Within transition-state theory on ωB97M-V//r²SCAN+rVV10, trimethylaluminium adsorbed on amorphous SiO2 with 4.1×10¹⁴ OH/cm² (1.45 nm² supercell) (remark: not checked against measurements; one patch of a glass that a learned potential made; the slab has a lower form) is found to have an Arrhenius activation energy for molecular desorption (250 °C) of 0.99 eV, a log10 of the rate coefficient for molecular desorption in s⁻¹ at 150 °C of 6.4, a log10 of the rate coefficient for molecular desorption in s⁻¹ at 250 °C of 8.6, a log10 of the rate coefficient for molecular desorption in s⁻¹ at 350 °C of 10.2 and a log10 of the rate coefficient for molecular desorption in s⁻¹ at 450 °C of 11.2.
one Nb atom on substrate-free graphene with a V6 hole (one C6 ring removed) and one H attached to each of its 6 rim atoms (adatom at its adsorption site, supercell with 72 sheet atoms) was studied in r²SCAN+rVV10, where its E_vac − EF on the atom's side equals 3.66 eV.
Within RPBE//r²SCAN+rVV10, the etch step (*Ge)3GeCl + Cl(g) → (*Ge)2GeCl2 + *Ge• (Cl• breaking the Ge-Ge back bond) on Ge(111) capped by a monolayer of Cl, one on each topmost Ge (1.25 nm² surface cell) (remark: not checked against measurements; its electronic state is in doubt; other bonds change too; without the halogen atom's spin-orbit coupling) is found to have an energy of reaction, separated reactants to product of -0.50 eV.
A surface Ir atom (bonded to 9 Ir, and to Cl and Mo of the adsorbate; 0.1 Å above the adsorbate-free surface's top heavy atom) beside intact adsorbed MoO2Cl2 on bare Ir(111) (coverage 0.98 per nm²) was studied in RPBE ΔSCF on r²SCAN+rVV10 geometries (remark: its lab check passed, but had no case like this; partly dissociated, with a bond stretched by over 18%; at best metastable, as a reacted form is lower), where its Ir 4f7/2 binding energy (referenced to the Fermi level, calibrated to one measured line) equals 60.53 eV and its ΔBE(Ir 4f7/2) vs. the substrate peak equals -0.28 eV.
Within ωB97M-V//ωB97X-D3(BJ), gaseous CF3CF2CFCF (remark: not checked against measurements) is found to have an IP_ad (cation rearranges during geometry optimization) of 7.40 eV.
Within rev-vdW-DF2 on r²SCAN+rVV10 geometries, one CO molecule in bridged organosilica glass (SiCOH) with 25% CH2 and 75% O bridges (simulated as Si32C16O48H32) (site of lowest insertion energy in one supercell, nearest atom of the unperturbed glass 2.88 Å from its center, tightest contact O–H 2.58 Å) (remark: not checked against measurements; the glass is a bond-switching model) is found to have a solution energy (relative to the free gas, negative if bound) of -0.31 eV.
Within scalar-relativistic ωB97M-V, the V–Cd pair (neutral atoms, isolated) (lowest state found, referenced to the free atoms) (remark: not checked against measurements) is found to have an interaction energy at a separation of 1.2 Å of 62.42 eV, an interaction energy at a separation of 1.3 Å of 42.30 eV, an interaction energy at a separation of 1.4 Å of 28.61 eV, an interaction energy at a separation of 1.5 Å of 19.49 eV, an interaction energy at a separation of 1.6 Å of 13.38 eV and an interaction energy at a separation of 1.8 Å of 6.376 eV.
the gas-phase reaction Co(iPr-amd)3 → Co(iPr-amd)2 + iPr-amd (iPr-amd: N,N'-diisopropylacetamidinato) was studied in PBE0-D3(BJ), where its closest Co···N distance to the leaving ligand in the undissociated reactant equals 1.933 Å, its longest Co-N bond length to the leaving ligand in the reactant equals 1.992 Å, its total Mayer-Wiberg bond order to the leaving ligand equals 0.86, its Σq_Bader over the atoms of the leaving ligand, reactant state equals -0.44 e and its electronic dissociation energy to unrelaxed fragments equals 286 kJ/mol.
an m-HfO2 (111) slab in vacuum (P21/c, 5 cation layers) (biaxially strained by -1.5%, no adsorbates) was studied in r²SCAN+rVV10 (remark: not checked against measurements), where its mean metal–ligand bond distance ⟨d⟩ in metal layer 1 numbered from the surface and averaged over the two faces equals 2.092 Å, its mean metal–ligand bond distance ⟨d⟩ in metal layer 2 numbered from the surface and averaged over the two faces equals 2.111 Å and its mean metal–ligand bond distance ⟨d⟩ in metal layer 3 numbered from the surface and averaged over the two faces equals 2.113 Å.
the Sn-O bond-breaking step in the wet etch of Sn(OH)3-OSi(OH)3 (cluster model of Sn silicate) by aqueous HF with H3O⁺ (3 extra explicit H2O, [preassociated etchant] = 1 M, via initial coordination of the entering group to the metal) was studied in LC-ωPBE-D3(BJ)/SMD//B3LYP-D4 (remark: this method missed its lab check; the change with temperature is unreliable; the metal has fewer neighbors than in many solids, so may react far more easily than its film; the metal may hold too few waters; ωB97M-V's barriers on metals are below measured ones; forms with a further bridge, which can be much lower, were left out), where its common logarithm of the transition-state theory (TST) rate per bond per second with 1 molar pre-associated etchant at 80 °C equals 2.3.
gaseous HfOF (name: fluorooxohafnium) was studied in binary-encounter-Bethe (BEB) theory on Hartree-Fock orbitals with an ωB97M-V threshold (remark: not checked against measurements; Hartree-Fock's electronic state may differ from DFT's), where its total electron-impact ionization cross section at 50 eV equals 6.10 Å², its total electron-impact ionization cross section at 70 eV equals 6.59 Å², its total electron-impact ionization cross section at 100 eV equals 6.61 Å², its total electron-impact ionization cross section at 200 eV equals 5.58 Å², its total electron-impact ionization cross section at 500 eV equals 3.48 Å² and its total electron-impact ionization cross section at 1000 eV equals 2.16 Å².
Within LAK + Boltzmann transport with a constant relaxation time, hexagonal NbSi2 (crystal structure from r2SCAN) (remark: the same calculation in r2SCAN missed its lab check on Hall coefficients for a constant mean free path; the mean Hall coefficient's sign depends on the scattering that is assumed) is found to have a weak-field ordinary Hall coefficient at 295 K with the magnetic field along the a axis of -2.10 ×10⁻¹⁰ m³/C, a 295 K low-field ordinary Hall coefficient (B along c, electrons negative, holes positive) of 3.06 ×10⁻¹⁰ m³/C and a direction-averaged ordinary low-field Hall coefficient RH at 295 K (negative for electrons) of -0.382 ×10⁻¹⁰ m³/C.
an As dangling bond (backed by one Al, one Ga and one In) near the interface of Al2O3 on As-terminated In0.5Ga0.5As(001) (1.0 Å into the In0.5Ga0.5As from interface 2, the lower As-terminated (001) face of In0.5Ga0.5As against Al2O3, total charge 0, reaction: As-H + H′2 → As-H′ + HH′) was studied in HISS (remark: one path at one site in one model; an end point may not be fully relaxed; not checked against measurements), where its energy of the initial state with respect to a lone neutral passivated site and a free H2 molecule equals 0.28 eV.
the elementary step C2H5* + * → CH3* + CH2* on Mo(321) was studied in r²SCAN+rVV10//rev-vdW-DF2 (remark: not checked against measurements), where its reaction energy with each species adsorbed separately equals -0.34 eV.
Within LAK on r²SCAN geometries, an In atom (bonded to 5 O at 2.07 to 2.18 Å) in amorphous-phase In2O3 (pristine, quenched model 4) (remark: such values missed their lab check, which had only other elements; a learned potential made the glass) is found to have a ¹¹⁵In quadrupolar coupling constant C_Q of 205 MHz.
surface decomposition of SiBrCl3* to SiBrCl2* + Cl* on the Si termination of Mo3Si(110) was studied in harmonic transition-state theory on optB88-vdW//rev-vdW-DF2 (remark: the same calculation in rev-vdW-DF2 missed its lab check on barriers; an adsorbed state has a lower form, perhaps behind a barrier; DFT didn't follow the whole path), where its lg(k_fwd/s⁻¹) at 200 °C equals 10.1, its lg(k_fwd/s⁻¹) at 300 °C equals 10.5 and its lg(k_fwd/s⁻¹) at 400 °C equals 10.8.
an O vacancy near the interface of amorphous Al2O3 on β-Ga2O3(-201) (1.1 Å into the β-Ga2O3 from interface 1, total charge +1, reaction: H in the O vacancy → the vacancy + H on a nearby anion) was studied in r²SCAN + transition-state theory with a kT/h prefactor (remark: one path at one site in one model; the products have a lower arrangement; not checked against measurements), where its base-10 logarithm of the reverse rate constant (s⁻¹) including zero-point energy at 125 °C equals 10.9 and its base-10 logarithm of the reverse rate constant (s⁻¹) including zero-point energy at 400 °C equals 12.0.
Ir(C2H4)2 adsorbed on Si-terminated IrSi(011) (axes b < a < c) was studied in r²SCAN+rVV10//rev-vdW-DF2 (remark: the same calculation in rev-vdW-DF2 missed its lab check), where its formation energy relative to Ir(s), CH4(g) and H2(g) equals 2.92 eV.
the gas-phase ligand exchange MoF6 + SiH(CH3)3 → MoHF5 + SiF(CH3)3 was studied in PW6B95-D3(BJ)//ωB97X-D3(BJ) (remark: not checked against measurements; part of the path wasn't followed, so the barrier may be higher), where its enthalpy of the singlet transition state relative to the separated reactants at 298 K equals 47.0 kJ/mol.
One impact of a neutral 4 eV Xe atom on pristine platinum (111) surface (incidence angle 45° from the surface normal, impact parameters 1.63 and 1.95 Å to two top-layer Pt atoms, slab at 0 K) was studied in r²SCAN molecular dynamics (remark: not checked against measurements; one trajectory, not a mean), where its number of unhealed bond breaks in the slab equals 0.00.
The reaction SiH2Cl* → SiH* + HCl(g) (elimination from an adsorbed fragment; the group's Cl leaves with one of its own H atoms) at two bonded surface atoms (Ge-SiH2Cl and Ge-H) on H-terminated Si(110) except at the reaction site (1.25 nm² surface cell) was studied in HSE06-D3(BJ)//r²SCAN+rVV10 (remark: not checked against measurements), where its ΔE_rxn (separated products) equals 2.91 eV, its E_rxn, adsorbed final state, no desorption equals 2.60 eV and its E_des of the gaseous product equals 0.31 eV.
The reaction O-H* + MoCl5 → O-MoCl4* + HCl at a full inhibitor layer of aniline (bound by aniline + OH* → C6H6N* + H2O; 4.5 per nm²) on amorphous Al2O3 with 7.2×10¹⁴ OH/cm² (cell footprint 1.11 nm², gas pressure set to 10 Pa) was studied in transition-state theory on r²SCAN+rVV10 (remark: not checked against measurements; from a constrained structure, not a true saddle; one patch of a glass that a learned potential made; the slab has a lower form; with estimated vibrations), where its log10 of the frequency factor for reaction of the adsorbed molecule in s⁻¹ at 400 °C equals 10.3 and its log10[k(400 °C)/s⁻¹] for the adsorbed precursor state reacting equals -18.9.
Within ωB97X-D3(BJ), the product complex for the gas-phase silylation reaction WBr5 + SiH4 → W(SiH3)Br4 + HBr (doublet spin state) is found to have an entropy with respect to the infinitely separated reactants (298 K, 1 bar) of -129.2 J/(mol K), a tungsten–hydrogen interatomic distance for the additional bond joining the reactants of 1.93 Å, an order of the additional tungsten-hydrogen bond between the two reacting species from Mayer analysis of 0.38, a bromine–silicon interatomic distance for the additional bond joining the reactants of 2.84 Å, an order of the additional bromine-silicon bond between the two reacting species from Mayer analysis of 0.27 and a sum of Hirshfeld atomic charges Σq over the fragment from reactant 1 of -0.13 e.
a free-standing (001) film of 6 cation layers cut from polar orthorhombic (Pca21) Hf0.5Zr0.5O2 (polar axis c, Hf and Zr in alternate planes, 1×2 cell, with 2 × (OH⁻ added on the positive face and H⁺ added on the negative face), doped with 2 Y for Hf and 1 O vacancy per 53 Å² cell, dopants in the outermost cation layer at the polarization's positive face) was studied in LDA on r²SCAN+rVV10 geometries (remark: the same calculation in r2SCAN+rVV10 missed its lab check; includes a lasting rearrangement of the host; the doped film is only metastable with the dopants in the middle; includes a lasting rearrangement of the host with the dopants in the middle), where its Y segregation energy relative to the slab centre (negative if favourable) equals -0.200 eV per Y.